DFT results

With r2SCAN meta-GGA, we obtain for HfTa16B4C15 (P-3m1) a formation energy per atom of -0.72 eV/atom.
With r2SCAN meta-GGA, we obtain for La3Co4Si3BI (Imm2) a formation energy per atom of -0.70 eV/atom.
With HSE06+D3, we obtain for ScIn(NH2)S2Cl (P21/m) a formation energy per atom of -1.14 eV/atom.
With r²SCAN+rVV10, we obtain for Ag2HgSnTe2Se2 (C2) a formation energy per atom of -0.20 eV/atom.
Calculations on CeZr6Sn16TcO48 (C2/m) with PBE0 yield a formation energy per atom of -2.13 eV/atom.
With r2SCAN meta-GGA, we obtain for Ti2OsIr2Ge2 (F-43m) a formation energy per atom of -0.71 eV/atom.
With r2SCAN meta-GGA, we obtain for BiAuCl4 (P4122) a formation energy per atom of -0.81 eV/atom.
Calculations on CoGa5(BO3)6 (P321) with r2SCAN meta-GGA yield a formation energy per atom of -2.27 eV/atom.
With r2SCAN meta-GGA, we obtain for Sn4V16O47Se (P1) a formation energy per atom of -2.30 eV/atom.
Calculations on BaCdO2 (Pnma) with r2SCAN meta-GGA yield a formation energy per atom of -2.05 eV/atom.
Calculations on Ta2Nb2Pb2C3 (P-3m1) with r2SCAN meta-GGA yield a formation energy per atom of -0.46 eV/atom.
With r2SCAN meta-GGA, we obtain for KYPt2 (Pmmn) a formation energy per atom of -0.75 eV/atom.
Calculations on Cs4Rb8Cu12SbO4(AsO4)7 (R3m) with r2SCAN meta-GGA yield a formation energy per atom of -1.38 eV/atom.
Calculations on AgSc15O16(SeO3)8 (P1) with r2SCAN meta-GGA yield a formation energy per atom of -2.58 eV/atom.
Calculations on CaIr2B2 (Fddd) with r²SCAN+rVV10 yield a formation energy per atom of -0.74 eV/atom.
Calculations on NaMn2Si2Te6 (P-31c) with r2SCAN meta-GGA yield a formation energy per atom of -0.38 eV/atom.
With r²SCAN+rVV10, we obtain for PbScInTeSe6 (C2) a formation energy per atom of -0.76 eV/atom.
With r2SCAN meta-GGA, we obtain for CaBAsO5 (C2/c) a formation energy per atom of -2.22 eV/atom.
With r²SCAN+rVV10, we obtain for KMgTeCl (P21/c) a formation energy per atom of -1.65 eV/atom.
With r2SCAN meta-GGA, we obtain for AuVO4 (Imma) a formation energy per atom of -1.16 eV/atom.
With r²SCAN+rVV10, we obtain for Na3Cd14RhTe16 (C2) a formation energy per atom of -0.50 eV/atom.
With r2SCAN meta-GGA, we obtain for Mn5Pt6Sb5 (I-4) a formation energy per atom of -0.52 eV/atom.
Calculations on calcium metaphosphate (CaP2O6) (C2/c) with r²SCAN+rVV10 yield a formation energy per atom of -2.74 eV/atom. As measured, CaP2O6 (amorphous) has a formation enthalpy of -587 kcal/mol (298 K).
With r²SCAN+rVV10, we obtain for Rb2K4Mg3Si3Te6Se6 (C2) a formation energy per atom of -1.00 eV/atom.
Calculations on Mn5O4 (Cm) with r2SCAN meta-GGA yield a formation energy per atom of -1.54 eV/atom.
With r²SCAN+rVV10, we obtain for Mg2ZnTe3 (Cc) a formation energy per atom of -0.85 eV/atom.
Calculations on RbPa2P3 (P-3m1) with r2SCAN meta-GGA yield a formation energy per atom of -1.15 eV/atom.
With r2SCAN meta-GGA, we obtain for Tl2Ce4O11 (P21/c) a formation energy per atom of -2.74 eV/atom.
Calculations on AlPoAt (Pnma) with r²SCAN+rVV10 yield a formation energy per atom of -0.40 eV/atom.
Calculations on Tl3NbS4 (Fdd2) with r²SCAN+rVV10 yield a formation energy per atom of -0.76 eV/atom.
With r²SCAN+U, we obtain for FeInV2O8 (C2/m) a formation energy per atom of -2.14 eV/atom.
With r2SCAN meta-GGA, we obtain for Bi4Al5Ir3O18 (P2) a formation energy per atom of -1.95 eV/atom.